Calculated properties

a shorted capacitor of tetragonal (P42/nmc) Hf0.5Zr0.5O2 (100) between O-ended RuO2(100) electrodes (8 cation planes thick, ordered alloy, clamped to the polar phase's lattice, pseudocubic indices, fourfold axis in the plane along the polar phase's long axis, rutile RuO2 strained to fit the film, abrupt single-domain model, at the narrower of its two interfaces) was studied in r²SCAN+rVV10 (remark: not checked against measurements; an electrode reconstructed; the film reconstructed here), where its areal number density of film Hf to electrode O contacts equals 3.8 per nm², its smallest interatomic separation between film-side Hf and electrode-side O equals 2.08 Å, its mean interfacial bond length between film Hf and electrode O equals 2.21 Å, its areal number density of film Zr to electrode Ru contacts equals 6.3 per nm², its smallest interatomic separation between film-side Zr and electrode-side Ru equals 2.87 Å and its mean interfacial bond length between film Zr and electrode Ru equals 3.18 Å.